DFT results

When Zn4Sb2O9 (P-3c1) is calculated with DFT (r2SCAN), the volume is 10.9 Å³ per atom.